First-principles data

| Formula | Space group | System | Theory | Distance of the one-shot GW band gap from 1.7 eV [eV] |
|---|---|---|---|---|
| Ag2MgGeS4 | #82 | - | derived from G₀W₀@r²SCAN | 0.90 |
| sodium barium palladium hydride (NaBaPdH3) | #194 | - | derived from G₀W₀@r²SCAN | 0.96 |
| SrNb2WSe6 | P-62m | start: r²SCAN | derived from G₀W₀@r²SCAN | 0.18 |
| rubidium germanium triiodide (RbGeI3) | #161 | start: r²SCAN | derived from G₀W₀@r²SCAN | 0.01 |
| ZnGeAsP | I212121 | start: r²SCAN | derived from G₀W₀@r²SCAN | 0.04 |
| rhombohedral caesium germanium iodide | - | - | derived from G₀W₀@r²SCAN | 0.27 |